DFT results

rhombohedral BiSbSTe2 (space group R3m), atomically thin sheet, 2-layer stack | PBE+D3(BJ) | mean nearest-neighbour (NN) spacing 2.924 angstrom | thickness between the outermost atoms 16.98 angstrom | avg. interlayer spacing 9.750 angstrom
ZrNiSi2 (space group Pmn21), (100) surface, 3.8 Å film | optB86b-vdW | computed Eg 0.00 eV